Crystal, Space group, System, Theory, Remark, Result
adlayer of atomic F on Al-terminated γ-TiAl(110), -, simulation cell of 1.37 nm² in the surface plane, r²SCAN+rVV10//rev-vdW-DF2, "not checked against measurements; the surface itself rearranges; at best metastable in rev-vdW-DF2; lies above a mixture of thinner and denser layers in rev-vdW-DF2; may be far too high, as forms that rebuild the surface were set aside; the slab's lower magnetic state isn't used", "adsorbate formation energy averaged over the layer, 21.2 nm⁻², with the chemical potential set by F2(g) -4.67 eV"
W(110) (clean surface), -, "reaction C5H14NSi* + NH3 → SiMe3(NMe2) + NH2* at a full inhibitor layer of (dimethylamino)trimethylsilane (bound by SiMe3(NMe2) → SiC5H14N* + ½ H2; 2.0 per nm²), 10 Pa gas pressure, 1.48 nm² cell", transition-state theory on optB88-vdW//r²SCAN+rVV10, r2SCAN+rVV10 missed its lab check on layers' densities and losses; includes a rearrangement of the surface; the loss may only thin the layer, "log10 of the net rate per site in s⁻¹ at 150 °C, ignoring competing reactions -9.1; log10 of the net rate per site in s⁻¹ at 250 °C, ignoring competing reactions -7.3; log10 of the net rate per site in s⁻¹ at 350 °C, ignoring competing reactions -6.1; log10 of the net rate per site in s⁻¹ at 450 °C, ignoring competing reactions -5.2"
TiCl4 + H2O2 → Ti(OOH)Cl3 + HCl (gas-phase protonolysis), -, -, transition-state theory with Eckart tunneling on r²SCAN-D4//ωB97X-D3(BJ), the same calculation in ωB97M-V missed its lab check on rates, log10 of the high-pressure-limit rate constant (cm³ molecule⁻¹ s⁻¹) at 100 °C -15.4; log10 of the high-pressure-limit rate constant (cm³ molecule⁻¹ s⁻¹) at 200 °C -15.1; log10 of the high-pressure-limit rate constant (cm³ molecule⁻¹ s⁻¹) at 300 °C -14.9; log10 of the high-pressure-limit rate constant (cm³ molecule⁻¹ s⁻¹) at 400 °C -14.7
wurtzite AlN with Mg on 8.33% of the cation sites and Ta on 4.17% of the cation sites, -, "stress-free, one quasi-random Al42Mg4Ta2N48 cell", LDA, the same calculation in HSE06 missed its lab check, calculated energy gap (counting any defect levels) 2.90 eV
Cu_4 on ML 1T-SnS2, -, "best structure from the search, no reaction with the substrate", rev-vdW-DF2, the same calculation in r2SCAN+rVV10 missed its lab check; rests on an intact structure that is metastable against reacting with the surface; the flat form isn't level, "energy gain per atom on clustering of isolated adatoms (positive if clustering is favorable) -0.37 eV; excess energy per atom relative to the bulk metal 1.03 eV; energy released per atom on forming the adsorbed cluster from free gas-phase atoms (positive if exothermic) 2.57 eV; E_2 + E_2 − EN (adsorbed clusters, N the total number of atoms) -0.75 eV"
gaseous BMe(OEt), -, name: ethoxo(methyl)boron, ωB97M-V//ωB97X-D3(BJ), -, root-mean-square (RMS) radius of the orbital from which the electron is removed in vertical ionization 1.5 Å
Nb, Im-3m, off-center F on Nb's site, LAK + defect scattering theory, -, Δρ0/c in the dilute limit 6.47 μΩ cm per at.%
N_O in a-Ga2O3, -, "3-fold O site, pre-defect bonds to Ga of 1.84/1.84/1.91 Å", DD-PBE0, "a learned potential made the glass; not checked against measurements, and a related check on crystals missed; a single hole may be bound too weakly; one site in one model; may include the glass's own relaxation", defect correlation energy U_eff 0.93 eV
"initially bare Ni(111), after adsorbing 6.4 H per nm²", -, "removal of one surface atom as Ni(g), 0.62 nm² cell", rev-vdW-DF2//r²SCAN+rVV10, not checked against measurements; an upper bound; its electronic state is in doubt, "removal energy at the easiest site found, with any ligands taken from the surface 5.99 eV"
the gas-phase reaction TaF4(OH) → TaF3(OH) + F, -, -, a collision-limit estimate on r²SCAN-D4//PBE0-D3(BJ), not checked against measurements, "upper-bound log10 k(p→∞) at 200 °C, with k in s⁻¹ -47.2; upper-bound log10 k(p→∞) at 300 °C, with k in s⁻¹ -35.9; upper-bound log10 k(p→∞) at 400 °C, with k in s⁻¹ -27.9"
cubic RuAl, #221, W substituting for Ru, r²SCAN, -, relaxation volume in a 216-site supercell 5.2 Å³; separation between the defect atom and its nearest Al neighbour 2.66 Å; off-center displacement of the W defect atom 0.19 Å; Bader net charge of the tungsten atom forming the defect -0.28 e
outward N diffusion at Rh(111), -, "5.3 nitrogen adatoms per square nanometer (3 per cell), all left on the surface but the most weakly bound, which reaches its best buried site no deeper than 2.15 Å from its best site 2.15 to 4.3 Å down", rev-vdW-DF2 + harmonic transition-state theory, not checked against measurements, log₁₀(k/s⁻¹) at 200 °C -4.8; log₁₀(k/s⁻¹) at 300 °C -1.7; log₁₀(k/s⁻¹) at 400 °C 0.4
Mo(110) (clean surface), -, "reaction MoOCl4 → MoCl4* + O* at a full inhibitor layer of acetylacetone (enol) (bound by Hacac → C5H7O2* + ½ H2; 3.3 per nm²), 10 Pa gas pressure, 1.54 nm² cell", transition-state theory on optB88-vdW//r²SCAN+rVV10, "not checked against measurements; each molecule is taken to wait as the bound ion; from a constrained structure, not a true saddle; other bonds change too; the adsorbed precursor is ionized, so this holds only at about one per cell; the inhibitors move aside, over an unknown barrier; the product can fall back, so it assumes a further step that takes 1 s; with estimated vibrations", "log10 of the net rate per site in s⁻¹ at 250 °C, ignoring competing reactions -10.7; log10 of the net rate per site in s⁻¹ at 400 °C, ignoring competing reactions -8.6; log10 of the net rate per site in s⁻¹ at 550 °C, ignoring competing reactions -8.8"
amorphous InGaZnO_x (In/Ga/Zn molar ratio 1/3/2), -, O atom (of those within 4 Å) whose 1s level changes most at an O vacancy (charge +2), r²SCAN with a full core hole, such values missed their lab check; a learned potential made the glass; some sites include a lasting rearrangement of the glass, "average oxygen K-edge X-ray absorption threshold of 16 sites, taken where the cross section reaches 0.25 Mb with 1 eV broadening and calibration against the measured peak of ZnO 532.18 eV; O K-edge XAS leading-edge position at a cross section of 0.25 Mb, minimum over 16 absorbing sites, with 1 eV broadening and energies calibrated to the measured ZnO peak 531.46 eV; maximum O K-edge absorption onset over 16 sites (cross-section threshold 0.25 Mb, 1 eV broadening, calibrated to the measured ZnO peak) 532.90 eV; standard deviation (1σ) of the O K-edge absorption onset over 16 sites 0.43 eV; mean O K-edge absorption threshold energy over the 5 sites coordinated to 2 Ga and 1 Zn (defined at 0.25 Mb, 1 eV broadening, energy axis calibrated on the measured ZnO peak) 531.99 eV; mean O K-edge NEXAFS onset of the 3 sites having 3 Ga as bonded neighbours (threshold of 0.25 Mb, spectra broadened by 1 eV and calibrated to the experimental peak of ZnO) 532.41 eV"
perovskite SrTiO3 with 1 Zr for Ti in 4 formula units, -, "(001) film at -1% biaxial strain, space group P1, pseudocubic axes a ≤ b", LDA, "the same calculation in r2SCAN+rVV10 missed its lab check; for one orientation of the dopants; the cell is polar, so this may be a frozen ferroelectric's response; r2SCAN+rVV10 missed a lab check of how strain shifts anatase's soft mode; omits the quantum motion that keeps real SrTiO3 non-polar", frequency of the soft mode polarized along a 34 cm⁻¹; soft TO mode frequency for E ∥ b 33 cm⁻¹; soft-mode frequency ωs in the c direction 169 cm⁻¹; Δε_soft/ε_ion along a 0.17; Δε_soft/ε_ion along b 0.16; relative contribution of the soft mode to the lattice dielectric constant along c 0.17
gas-phase electron-impact dissociative ionization e + HfCl3(OSiH3) → HfCl3⁺ + SiH3O + 2e, -, -, PBE0-D3(BJ)//ωB97X-D3(BJ), not checked against measurements, thermodynamic threshold energy at 0 K 13.68 eV
O vacancy in the near-interface region of SiO2 on polar-face GaN, -, "interface 1, GaN (0001) (Ga face)/amorphous SiO2, d = 3.6 Å into the SiO2, site bonded to 2 Si atoms", HSE06, one site in one model; this method missed its lab check, "a_iso (29Si, atom with the most spin, q = +1) -1114.4 MHz"
"NH2 adsorbed on a bare NiSi(010) slab, Pnma convention with the shortest lattice constant along b", -, "undissociated, 0.89 molecules/nm²", r²SCAN+rVV10, "not checked against measurements; the thin slab distorts; the surface is metastable, as it has a lower form", "adsorption energy, negative when adsorption is favourable -3.59 eV"
"Ta- and N-doped o-ZrO2 (Pca2₁), Ta on 3.12% of cation sites and N on 1.56% of anion sites", -, "zero stress, single Zr31TaO63N SQS, homogeneous polarization switching via the tetragonal phase", r²SCAN, the same calculation in r2SCAN+rVV10 missed its lab check; real films switch at far lower fields, "intrinsic switching field from the maximum slope of the energy path, forward 9.7 MV/cm; intrinsic coercive field from the maximum slope of the switching path, backward 10.7 MV/cm"
gas-phase reaction In(iPr)Cl2 → InCl2 + iPr, -, -, a collision-limit estimate on ωB97M-V//PBE0-D3(BJ), not checked against measurements, "upper-bound log10 k(p→∞) at 200 °C, with k in s⁻¹ -5.8; upper-bound log10 k(p→∞) at 300 °C, with k in s⁻¹ -1.4; upper-bound log10 k(p→∞) at 400 °C, with k in s⁻¹ 1.7"
adsorbed SiF4 on fluorinated monoclinic-phase HfO2(001) with a bridging F density of 7.6 nm⁻², -, "coverage 0.95 per nm², reacted: split into SiF3 (on Hf and O) and F (on Hf), 1 Si-F bond opened", ωB97M-V//r²SCAN+rVV10, "not checked against measurements; one of several forms of this termination; the surface is metastable, as it has a lower form; other products may be lower", reactive adsorption energy E_ads vs. gas-phase adsorbate (more negative = stronger binding) -1.62 eV
Mg atom inserted into amorphous LaAlO3, -, "charge state q = +2, lowest-energy site per supercell, averaged over supercells", r²SCAN, this method missed its lab check; a learned potential made the glass, distance from Mg to its nearest neighbor 1.94 Å
O vacancy holding one H in amorphous In-Ga oxide (In:Ga = 1:2), -, "+1 charge state, H coordinated to two Ga (1.70, 1.90 Å) and one In (2.38 Å), nearest O 2.43 Å from H", r²SCAN, a learned potential made the glass; this method's wavenumbers just missed their lab check, ω_max of H (harmonic) 1583 cm⁻¹; QTAIM charge of H -0.51 e
Si(111):H with one H on every atop site, -, "band of the Si-H stretch of SiH bonded to three Si (5 modes per cell) at the reacting site before the step Si-H* + SiMe3(NMe2) → Si-SiMe3* + HNMe2, lateral cell size 1.2 nm²", r²SCAN+rVV10, -, "harmonic band position averaged over modes with intensities as weights 2151 cm⁻¹; anharmonic wavenumber estimated from a Morse potential 2069 cm⁻¹; harmonic freq. (deuterated, H → D) 1547 cm⁻¹"